Formula	Space group	System	Functional	Result
CdI2-type SnSe2	-	(0001) biaxial strain, ε = -3%	rev-vdW-DF2	strain energy per atom 16.71 meV atom⁻¹; mean in-plane stress σ_∥ (positive = tensile) -3.495 GPa
Ga6AsSb5	Cm, monoclinic	-	DFT (r2SCAN)	formation energy per atom -0.2 eV/atom